We ran DFT (PBE) on tetragonal BaSrZrSnO6 (space group P4/nmm) (remark: doubtful: it includes the strain energy of another functional's geometry) and found that its enthalpy of formation is -2.76 eV atom⁻¹.
We ran DFT-LDA on orthorhombic TiW2CN2 (space group Amm2) and found that its enthalpy of formation is -0.97 eV atom⁻¹.
When rhombohedral FeAl2B6 (space group R-3m) is calculated with DFT (PBE), the enthalpy of formation is -0.07 eV atom⁻¹.
When tetragonal Pb4SnSeTe4 (space group P4mm) is calculated with rev-vdW-DF2, the enthalpy of formation is -0.21 eV atom⁻¹.
We ran PET-OMAD-S+D3(BJ) (machine-learned potential) on rhombohedral InSbSe3 (space group R3m) and found that its enthalpy of formation is -0.37 eV atom⁻¹.
We ran r2SCAN meta-GGA on monoclinic LiAuCo2O4 (space group C2/m) (remark: doubtful: it includes the strain energy of another functional's geometry) and found that its enthalpy of formation is -1.27 eV atom⁻¹.
When hexagonal ordered W0.25Mo0.75S2 (space group P-6m2) is calculated with r2SCAN+rVV10, the enthalpy of formation is -1.05 eV atom⁻¹.
When W3VSe2Te6 (space group Pm) is calculated with SCAN (remark: doubtful: it includes the strain energy of another functional's geometry), the enthalpy of formation is -0.22 eV atom⁻¹.
We ran DFT (PBEsol) on orthorhombic Fe2Co2PdNi3 (space group Pmm2) and found that its enthalpy of formation is -0.03 eV atom⁻¹.
We ran MACE-MPA-0 (machine-learned potential) on Hf2ZrSiO8 (space group Cmm2) and found that its enthalpy of formation is -3.32 eV atom⁻¹.
We ran DFT (PBE) on monoclinic ordered Hf0.5Ti0.5I4 (space group P2) (remark: doubtful: it includes the strain energy of another functional's geometry) and found that its enthalpy of formation is -1.03 eV atom⁻¹.
When tetragonal Pd2NI (space group P42) is calculated with DFT (PBE), the enthalpy of formation is 0.44 eV atom⁻¹.
When orthorhombic ordered Hf0.375Ti0.625Si (space group Pmm2) is calculated with DFT-LDA, the enthalpy of formation is -0.59 eV atom⁻¹.
We ran PBE+D2 on orthorhombic Ga3InP3Sb (space group Pmm2) (remark: doubtful: it includes the strain energy of another functional's geometry) and found that its enthalpy of formation is -0.20 eV atom⁻¹.
When cubic PtCuAl (space group F-43m) is calculated with DFT-LDA, the enthalpy of formation is -0.27 eV atom⁻¹.
When orthorhombic PtSi2C2Sn (space group Imm2) is calculated with DFT (PBE), the enthalpy of formation is -0.04 eV atom⁻¹.